When solid Fe(C10H16N)2 (C10H16N has SMILES CC(C)(C)NCc1ccc[cH-]1) (crystallizing as discrete molecules in P21, with Z = 2 for the primitive cell) is calculated with rev-vdW-DF2, the mean Fe-C bond length is 2.041 Å, the shortest intermolecular H-H contact is 2.04 Å, the shortest intermolecular C-H contact is 2.74 Å and the shortest intermolecular C-C contact is 3.47 Å.
When Ni(EtCp)2 adsorbed on Al-terminated Ni2Al3(10-11) is calculated with rev-vdW-DF2 (remark: this method missed its lab check on binding energies), the harmonic free energy of adsorption at 10 Pa (200 °C) is -0.52 eV, the harmonic free energy of adsorption at 10 Pa (300 °C) is -0.19 eV and the harmonic free energy of adsorption at 10 Pa (400 °C) is 0.14 eV.
We ran HSE06 on a complex of an Al atom occupying a Hf lattice site and a Si atom occupying a Hf lattice site in ferroelectric orthorhombic hafnium oxide (charge 0, spin 1/2, about C1 symmetry, nucleus: O with 1 Si at 1.66 Å and 2 Hf at 2.19 to 2.34 Å, 2.57 Å from the atom with the most spin) (remark: a lower, rearranged state exists; the electron may be partly the host's own) and found that its net p spin on the atom (in its PAW sphere) is 0.052 electrons.
We ran HSE06 on a complex of a Hf atom occupying a La lattice site and a H interstitial defect in A-type lanthanum oxide (charge -1, spin 1/2, about Cs symmetry, nucleus: La with 7 O at 2.34 to 2.76 Å, 3.75 Å from the atom with the most spin) (remark: a lower, rearranged state exists; the cell is far too small for this state) and found that its net spin on the atom (in its Voronoi cell) is 0.086 electrons, its net s spin on the atom (in its PAW sphere) is 0.001 electrons, its net p spin on the atom (in its PAW sphere) is 0.003 electrons, its net d spin on the atom (in its PAW sphere) is 0.036 electrons and its net f spin on the atom (in its PAW sphere) is 0.008 electrons.
When an In atom (neighbours O at 2.07, 2.08, 2.09 and 2.31 Å; H at 1.83 Å; nearest metal In at 3.28 Å; 1.83 Å from the defect) at an O vacancy holding one H (charge -1; as H on metal; the missing O was bonded to 3 In and 1 Ga; nearest metals Ga at 1.7 Å, In at 2.0 Å, In at 2.4 Å, In at 2.7 Å and In at 2.9 Å) in a-InGaO (In:Ga = 1:1) is calculated with r2SCAN ΔSCF (remark: not checked against measurements; a learned potential made the glass; the structure isn't a minimum in HSE06; it may ionize in a larger cell; metals trap two of the electrons, and in HSE06 such forms are almost never as stable as charge +1; without the cell's charged background, about 0.2 eV higher per unit of positive charge), the core-level In 3d binding-energy shift (relative to its element's mean in the defect-free film) is -0.13 eV.
When an Os atom occupying a Zr lattice site in ZrB2 (zirconium diboride) in P6/mmm (chemical potentials bounded by the elemental phases or spontaneous vacancy formation, competing compounds not considered) is calculated with optB86b-vdW on r2SCAN geometries (remark: not checked against measurements; may not be converged with the cell's size), the solution energy (Zr-rich, Os from bulk Os) is 5.12 eV and the solution energy (B-rich, Os from bulk Os) is 1.96 eV.
When the reaction Ti-O + CH3OH → Ti-OCH3 + H-O of one molecule with one Ti-O bond in a-TiO2 (one bond selected for low E_product, r = 1.93 Å, θ(Ti–O–Ti) = 155°, nearest neighbors of attacked Ti: 5 O, of leaving O: 2 Ti) is calculated with transition-state theory on r2SCAN+rVV10 (remark: not checked against measurements; a learned potential made the glass; other bonds change too; the search is unsure in glasses with a metal; the attacked bond doesn't fully break; includes a lasting rearrangement of the glass; no tunnelling or back reaction), the log10 of the rate per bond in s⁻¹ (in equilibrium with the gas at 1 bar, 400 °C) is -4.1 and the log10 of the rate per bond in s⁻¹ (in equilibrium with the gas at 1 bar, 900 °C) is -0.8.
When a complex of a Ge atom occupying an Y lattice site and a N atom occupying an O lattice site in cubic yttrium oxide in Ia-3 (charge -1, spin 1/2, on the Y site with 6 O at a mean 2.28 Å, about C1 symmetry, nucleus: O with 3 Y at 2.15 to 2.21 Å, 2.84 Å from the atom with the most spin) is calculated with HSE06 (remark: this charge is never the stable one), the principal ¹⁷O hyperfine value (smallest in size) is -8.29 MHz, the principal ¹⁷O hyperfine value (middle in size) is -8.38 MHz, the principal ¹⁷O hyperfine value (largest in size) is -15.2 MHz and the core-polarization part of the isotropic ¹⁷O hyperfine coupling is 1.52 MHz.
When the bound Ar–vacancy pair, with the vacancy on the Al site, in TiAl3 (titanium trialuminide) in I4/mmm (most favorable of the nonequivalent Al sites, Ar surrounded by 4 Ti and 8 Al atoms) is calculated with r²SCAN, the vibrational energy ħω of Ar in the fixed host (lowest of three modes) is 19 meV, the vibrational energy ħω of Ar in the fixed host (middle of three modes) is 19 meV and the vibrational energy ħω of Ar in the fixed host (highest of three modes) is 28 meV.
When the etch step (*Si)2(*SiI)SiI + H2O(g) + H2O(g) → (*Si)2(*SiI)Si(OH) + HI(g) + H2O(g) (H2O replacing I, with a second H2O as the proton's relay) on (2×1)-reconstructed Si(100) surface with each dimer atom capped by a single I (A_cell = 1.18 nm²) is calculated with r2SCAN+rVV10 (remark: includes the strain of a crowded layer; its k-points omit Γ, so the gap may be too wide), the highest occupied level of the slab (before the step, relative to vacuum) is -5.53 eV, the lowest unoccupied level of the slab (before the step, relative to vacuum) is -4.13 eV and the highest occupied level of the slab (after the step, with any gaseous product gone, relative to vacuum) is -5.46 eV.
When an O vacancy (charge +1) in amorphous In-Ga-Zn oxide (In:Ga:Zn = 2:1:1) is calculated with LAK on r2SCAN geometries (remark: not checked against measurements; a learned potential made the glass; such forms are almost never the stable ones; some sites may ionize in a larger cell), the standard deviation of the whole ESR pattern from In, Ga and H hyperfine splittings (mean over 25 sites) is 214.0 mT, the standard deviation of the whole ESR pattern from In, Ga and H hyperfine splittings (lowest of 25 sites) is 45.0 mT, the standard deviation of the whole ESR pattern from In, Ga and H hyperfine splittings (highest of 25 sites) is 420.7 mT and the scatter (1σ) of the standard deviation of the whole ESR pattern from In, Ga and H hyperfine splittings (over 25 sites) is 121.7 mT.
We ran ωB97M-V//ωB97X-D3(BJ) on gaseous MnEt(CO)5⁺ (cation of: pentacarbonyl(ethyl)manganese) and found that its ground-state spin multiplicity is 2.
When decohesion at a (100) layer of rhenium atoms substituting for molybdenum in Mo (molybdenum) in Im-3m (2.52 Re atoms/nm² (1 per 4 primitive surface cells), charge-neutral supercell, cleaved between atomic layers 1.58 Å apart) is calculated with RPBE on rescaled r2SCAN geometries (remark: the same calculation in r2SCAN missed its lab check; may be of another magnetic state), the change in the relaxed work of separation per Re atom (its segregation energy from the crystal to the new surface, negative if it embrittles) is 0.07 eV and the relative change in the relaxed work of separation (from the pure crystal's) is 0.4 %.
We ran HSE06 on an N atom (bonded to 2 Al at 1.84 to 1.96 Å and 2 Ga at 1.90 to 1.91 Å; 4.6 Å from the defect's centre; 1.3 Å into the Al0.25Ga0.75N from the interface at the N face (000-1) of Al0.25Ga0.75N) at an N vacancy (charge +2; spin moment 1 μB; 5.8 Å into the Al0.25Ga0.75N from the interface at the N face (000-1) of Al0.25Ga0.75N) in a stack of slab of Al0.25Ga0.75N with Si3N4-covered polar faces (remark: one small model of the interface) and found that its intrinsic-atomic-orbital (IAO) charge of N (ground state) is -1.01 e.
When the band of the torsion of OH bonded to Si (one mode per cell) at the reacting site after the step Hf-O-H* + HfCl4 → Hf-O-HfCl3* + HCl (earlier: HfCl4 binds at O-H and loses Cl as HCl, then H2O replaces the grafted group's Cl with OH, releasing HCl (three times)) on SiO2(101) (α-cristobalite, 4.9 single silanols/nm²) (1.6 nm² per periodic cell) is calculated with rev-vdW-DF2 (remark: such values missed their lab check in r2SCAN+rVV10; the product may have lower forms; less sure, as it couples to atoms that were held), the harmonic wavenumber is 498 cm-1.
We ran TASK on r2SCAN geometries on Ge (Fd-3m) with Be on 3.12% of the Ge sites (1.4×10²¹ cm⁻³) (periodic array of neutral dopants, at the undoped r2SCAN lattice, no spin-orbit coupling, conduction band edge taken at L) (remark: not checked against measurements) and found that its dopant scattering potential for holes (rms matrix element times cell volume, between states 0.78 Å⁻¹ apart and 0.40 eV from the band edge) is 97 eV Å³.
When the reaction H2O(g) → O(surface) + H2(g) on 4H-SiC(000-1), with one H on each top C atom, after adsorbing 12.2 O per nm² (0.98 nm² cell) is calculated with HSE06//r2SCAN+rVV10 (remark: r2SCAN+rVV10 missed its lab check on metals; a rebuilt layer, which a real surface needn't reach; on the hexagonally stacked one of this polytype's two terraces), the mean reaction energy (from zero up to this coverage) is -0.41 eV.
When an O atom (bonded to 4 In; 3.35 Å from the defect) at an O vacancy (charge 0; the missing O was bonded to 3 In and 1 Ga; nearest metals Ga at 1.7 Å, In at 1.9 Å, In at 2.4 Å, In at 2.9 Å and In at 3.5 Å) in amorphous In-Ga-Zn-O (In:Ga:Zn = 10:1:1) is calculated with r²SCAN (remark: not checked against measurements; a learned potential made the glass; with the core hole its sign may differ), the initial-state O 1s binding-energy shift (relative to its element's mean in the defect-free film) is 0.35 eV and the initial-state O 1s binding-energy shift (relative to the same atom without the defect) is 0.03 eV.
We ran r2SCAN on r2SCAN+rVV10 geometries on the reaction Si-O + NH3 → Si-NH2 + H-O of one molecule with one Si-O bond in a-TiSi2O6 (single typical site: bond length 1.61 Å, Si under attack with 4 O neighbors, departing O with 2 Si neighbors and a bond angle of 134°) (remark: barely checked against measurements; a learned potential made the glass; other bonds change too; probably about 0.2 eV too low, to judge by coupled cluster on molecules; the search is unsure in glasses with a metal; the attacked bond doesn't fully break; counted from a lower form of the glass) and found that its transition-state energy (relative to the free gas and the empty glass) is 2.05 eV.
When a C atom (bonded to 2 H, N and C; C-N 1.45 Å, C-C 1.53 Å) of intact adsorbed Zr(NEtMe)4 on clean (0001) surface of ruthenium (coverage 0.63 × 10¹⁴ cm⁻²) is calculated with PBEsol ΔSCF on r2SCAN+rVV10 geometries (remark: its lab check passed, but had no case like this; the hole is probably overscreened in this small cell; a charge-transfer final state, so the main line may lie higher), the core-level C 1s binding energy (from the Fermi level, calibrated to one measured line) is 286.04 eV.
We ran RPBE//rev-vdW-DF2 on the cleavage of (CH3)3CNH2* into CH3C(CH2)(CH3)NH2* and H* on the (111) face of rhodium predosed with 2.5 Me-amd per square nanometre (1.57 nm² cell, Me-amd: N,N'-dimethylacetamidinate) (remark: any barrier to entering the layer is left out) and found that its energy of the transition state relative to the gas-phase reactant is 2.02 eV.
We ran CCSD(T)//ωB97X-D3(BJ) on gaseous MoO (name: molybdenum monoxide) (remark: a ground state's spin is unsure) and found that its adiabatic electron affinity is 1.24 eV.
We ran r2SCAN on HSE06 geometries on a complex of a Fe atom occupying a Ga lattice site and the N self-interstitial in GaN (gallium nitride) (charge +1, spin 5/2, about C1 symmetry, nucleus: N with 1 N at 1.25 Å, 1 Fe at 1.90 Å and 1 Ga at 1.91 Å, part of the defect, 1.9 Å from the atom with the most spin) (remark: a state with opposed spins is lower; not HSE06's ground state; the sign means little, as η is near 1) and found that its quadrupole coupling eQVzz/h of ¹⁴N is 1.03 MHz.
We ran ωB97M-V/SMD//B3LYP-D4 on the aqueous reaction Br2 + Zn(OH)(SH)(H2O)2 → SHBr + ZnBr(OH)(H2O)2 (undissociated molecules at 1 mol/L in pure water, no explicit solvent) (remark: checked against only a few measurements) and found that its Gibbs energy of reaction at 25 °C is -99.7 kJ/mol and its electronic energy of reaction is -99.6 kJ/mol.